DFT results

Compound, Space group, Theory, Direction-averaged hole mass m_h (harmonic mean) [m_0]
Cs2PbBr3I, I4mm, TASK, 0.416